S-substituted amorphous Al2O3 (0.9 O/nm² replaced, initially bare surface), reaction O(surface) + 1/2 S2(g) → S(surface) + 1/2 O2(g), periodic surface cell, 1.11 nm² in area; RPBE//r2SCAN+rVV10 (remark: not checked against measurements; one patch of a glass that a learned potential made); mean reaction energy between zero coverage and this coverage: 1.79 eV
rs-AlN with 25 cation% Zn and 8.33 cation% Mo, stress-free, Al32Zn12Mo4N48 SQS supercell, one configuration; r2SCAN+rVV10; cell volume normalised by the number of cation sites: 17.82 Å³
2H-MoS2 in P63/mmc, N on S's site next to Ta on Mo's site, 2H polytype, at the measured lattice, charge -1, Cs symmetry, local vibrational mode: the 3rd highest of 3; r2SCAN meta-GGA; kinetic energy distribution (KED) fraction for the N atom in the defect: 0.93; fraction of the mode's kinetic energy on a Mo atom 2.01 Å from the defect's N atom (larger fraction of 2 such atoms): 0.03; lesser of the fractional contributions to the mode kinetic energy from the 2 Mo neighbours 2.01 Å away from the N of the defect: 0.02; vibration angle of the defect's N atom with respect to the c-axis: 89 degrees
Si in Fd-3m, N on Si's site at the 90° Shockley partial, Burgers vector 1/6⟨112⟩, line along ⟨110⟩, glide plane (111), core structure: glide set, with the single-period reconstruction, one defect per 15.4 Å of line; r2SCAN meta-GGA; d_min(N–X) in bulk, X = any neighboring atom, charge state 0: 1.84 Å; Lowdin charge of N, bulk defect in charge state 0: -0.86 e; Hirshfeld magnetic moment of N in the bulk in charge state 0: 0.07 μB; relaxation volume Ω_rel in the bulk for charge state 0: -18.7 Å³
bare zinc-blende ZnS(110), surface Zn atom (bonded to 3 S, and to O of the adsorbate; 0.3 Å below the adsorbate-free surface's top heavy atom; one of 2 alike) beside intact adsorbed MoO2Cl2, surface concentration Γ = 0.82 nm⁻²; HSE06 ΔSCF on r2SCAN+rVV10 geometries (remark: its lab check passed, but had no case like this; its calibration, in a metal, may not carry over); BE(Zn 2p3/2) relative to E_vac of the surface prior to adsorption (single-line experimental calibration): 1027.23 eV
reaction Ir(EtCp)(cod)* → Ir(cyclo[C(CHCH3)CHCHCHCH])(cod)* + H* on Ir(111) precovered with 5.6 CO per nm², 1.61 nm² cell, cod: 1,5-cyclooctadiene; harmonic transition-state theory on RPBE//rev-vdW-DF2 (remark: the barrier may be too high, as the path starts above the reactants' lowest state; any barrier to entering the layer is left out; only an estimate, as no saddle converged; may be too fast, as any rise to the separated fragments isn't counted); decadic logarithm of the reactive sticking coefficient at 300 °C in the absence of blocking by the layer: -22.2
single Re atom on freestanding 1H-phase MoS2 monolayer with both S atoms removed from each of two neighbouring columns; RPBE on r2SCAN+rVV10 geometries (remark: the same calculation in r2SCAN+rVV10 missed its lab check); energy at the top of the pass-through barrier, relative to the atom far from the sheet: -2.75 eV
Si0.5Ge0.5(100)(2×1) with two Cl per dimer (one on each atom), etch step (*Si)2SiCl2 + Cl2(g) → (*Si)SiCl3 + *SiCl (Cl2 breaking the Si-Si back bond; once the site has reacted with 1 Cl2), Si site with initial bond lengths Si–Cl 2.04 and 2.06 Å, Si–Si 2.33 and 2.33 Å, cleavage of the 2.33 Å bond, 1.22 nm² surface cell; r2SCAN+rVV10 (remark: not checked against measurements; includes the strain of a crowded layer; one random arrangement of the alloy); adsorption energy E_ads before reaction (negative = exothermic): -0.21 eV; relative energy of the product (separated reactants = 0): -2.73 eV